First-principles data

According to HSE12s, Bi2SeO6 (Ccce) has a threshold energy for strong absorption (10 per micrometer) of 4.717 eV, a reflectance at 589 nm of 16.04 %, a n(589 nm) of 2.336, an imaginary part of the refractive index at 589 nm of 0.000, a n(193 nm) of 2.744 and an imaginary part of the refractive index at 193 nm of 1.651.
At the DFT-r2SCAN level, Al6AsN5 (Cm) shows an avg. NN distance at the N site (4 neighbors) of 1.934 Å.
According to HSE06+D3, C5H4O3 (P21/c) (at 2 GPa) (remark: doubtful) has a CBM effective mass of 2.45 m_e.
According to HSEsol+SOC, ordered Ta0.5Nb0.5B2 (P6/mmm) (remark: doubtful) has a N(E) within ~0.4 eV of E_F of 0.271 states/eV per atom.
According to DFT-HSE06, Ag5Li3 (P4/mmm) (at a pressure of 9 GPa) has a N(E) within ~0.2 eV of E_F of 0.246 states/eV per atom.
At the DFT-r2SCAN level, La2AgHg (Fm-3m) shows a Hill-averaged Poisson ratio of 0.366, a polycrystalline longitudinal elastic wave velocity v_l of 3.013 km/s, an isotropic aggregate V_S of 1.386 km/s and an elastic Debye temperature θ_D of 151.7 K.
At the DFT-PBEsol level, VCu2Ge (I4/mmm) shows a volume per atom of 12.7 Å³/atom.
According to DFT-PBEsol, Co4Pd3Ni3 (P3m1) (+2% strain along the [11-20] axis, no transverse cell relaxation) has a magnetization M of 1.00 Bohr magnetons per atom.